Simulation summary

crystal & space group & theory & remark & result \\
\hline
PbSi$_2$C$_2$Sn & P3m1, trigonal & DFT (LDA) & doubtful: it includes the strain energy of another functional's geometry & formation energy per atom 0.47 eV per atom \\
Cs2Sn2BrCl5 & I4/mmm & SevenNet-0 (machine-learned potential) & - & volume per atom 36.7 Å^3/atom \\